{"formula": "interstitial H near the interface of monoclinic ZrO2(001) on amorphous SiO2", "case": "0.7 Å into the amorphous SiO2 from interface 1, bonded to 1 O at charge +1, bonded to 1 Si at charge -1", "xc": "HSE06", "remark": "one site in one model; shallow levels aren't counted; its depth differs with its charge", "stable charge with the Fermi level at the VBM of monoclinic ZrO2 [e]": 1, "stable charge with the Fermi level at the CBM of monoclinic ZrO2 [e]": -1}